- TiCu3Zn4 (space group P4/mmm), Ag substituting for Cu (site 2 of 3), 1 in 12: SevenNet-l3i5 (machine-learned potential) (remark: doubtful: it relaxed to a cell whose proportions differ from the given one's by over 8%) substitution energy 0.24 eV
- InGeTe₃ (space group P2₁/m, No. 11): r2SCAN separation of the closest pair of atoms 2.759 Å
- Zr₂TaSe₂S₃Te (space group Cm, No. 8): r2SCAN+D3(BJ) V/N 24.0 A^3/atom
- Cd₄S₃Se (010) surface (space group C2/m, No. 12), 9.6 Å thick: PBEsol density of electronic states g(E) within roughly 0.2 eV on either side of the Fermi level 0.187 states/eV per atom
- BaMg₂Ge₂, (100)-oriented film, approximately 9 Å thick, with Al on the outermost Mg sites: PBEsol mean nearest-neighbor separation 2.756 Å, thickness between the outermost atoms 6.904 Å, first-neighbor distance from a substitutional site to the film's host atoms 2.571 Å
- LiTlHgTe₂ (space group C2/m, No. 12): HISS theoretical electronic band gap 1.46 eV
- HfPtNiZn (space group I4̄m2, No. 119): HSE06 (remark: doubtful: it includes the strain energy of another functional's geometry) heat of formation -0.74 eV/atom
- D024 TiPd₃: r2SCAN+rVV10 density of electronic states g(E) within roughly 0.4 eV on either side of the Fermi level 0.444 states/eV per atom
- Hf₃Zr₃VBi₂ (space group P31m, No. 157), Zr_Bi (q = 0), supercell of 27 atoms: EV93 (remark: doubtful: the average over energy may be far from the value at the Fermi level itself, and can even change the other way) density of electronic states g(E) within roughly 0.4 eV on either side of the Fermi level 0.914 states/eV per atom
- La₄SnAsS₂ (space group P2/m, No. 10), Pb_As, site fraction 1/4: LDA density of electronic states g(E) within roughly 0.4 eV on either side of the Fermi level 0.355 states/eV per atom
- SrNi4P2 (space group P42/mnm), (001) surface, 8.7 Å film: vdW-DF-cx work function Φ 3.11 eV
- Ir₃Si (space group I4/mcm, No. 140): r2SCAN+SOC density of electronic states g(E) within roughly 0.4 eV on either side of the Fermi level 0.545 states/eV per atom
- Cs₂Rb₂TeSe (space group Imma, No. 74): r2SCAN V/N 51.2 A^3/atom
- K₃Au₃As₂ (space group R3̄m, No. 166), K_Au (q = 0), relative to the pure elements, supercell of 32 atoms: SevenNet-l3i5 (machine-learned potential) energy of formation 0.51 eV
- Ba₄AsBr₅ (100) surface (space group Immm, No. 71), 4.9 Å thick: r2SCAN+rVV10 CBM depth below vacuum 1.77 eV
- Cs₂SnHgBr₆ (space group Fm3̄m, No. 225), V_Sn (q = 0), supercell of 40 atoms: r2SCAN (remark: doubtful: the moment doesn't fit the electron count, so bands are partly filled on this k-mesh) total magnetic moment per cell 1 μB, maximum local spin moment 0.074 μB
- BaSiO₃ (001) surface (space group P2₁2₁2₁, No. 19), 6.2 Å thick: PBEsol+D3 (remark: doubtful: it includes the strain energy of another functional's geometry) surface energy 0.64 J m⁻²
- Cu₂ZnSnS₄ (space group I4̄2m, No. 121), Rh_Zn, site fraction 1/4: r2SCAN (remark: doubtful: the run may have ended in a false, metastable or unconverged electronic or spin state) substitution energy 2.20 eV
- Ca₂Pt₃PdAl₄ (space group P4̄m2, No. 115), Ca_Al (q = 0) (site 3 of 3), supercell of 30 atoms: PBEsol density of electronic states g(E) within roughly 0.4 eV on either side of the Fermi level 0.458 states/eV per atom
- BaSeAsPO₈ (space group Cm, No. 8): r2SCAN average distance from P to its 4 nearest neighbors 1.544 Å, average distance from As to its 4 nearest neighbors 1.702 Å
- RuN₂ (space group Pnnm, No. 58): LDA density of electronic states g(E) within roughly 0.4 eV on either side of the Fermi level 0.530 states/eV per atom
- Sc₂Zn₃Al (101̄0) surface (space group P6₃/mmc, No. 194), 13.6 Å thick: MS-B86bl density of electronic states g(E) within roughly 0.2 eV on either side of the Fermi level 0.853 states/eV per atom
- In₂Al₃P₃Sb₂ (112̄0) surface (space group R3m, No. 160), 8.3 Å thick: PBEsol surface energy 0.52 J m⁻²
- NdY₃S₆ (001) surface (space group P2₁/m, No. 11), 10.6 Å thick: r2SCAN total magnetic moment per atom 0.30 μB/atom